Simulation summary

RuWB4 (P-6m2), (11-20) slab, 4.4 Å thick film by PBEsol => electron work function 4.88 eV
AuZn5 (P21/m), (010) surface, 12.0 Å film by AM05 => electron work function 3.66 eV
InSbSe2 (R-3m), (11-20) slab, 18.7 Å thick film by PBEsol => electron work function 4.22 eV
gadolinium monosilicide (GdSi) (Pnma), (010) slab, 5.8 Å thick film by PBEsol+SOC => electron work function 3.37 eV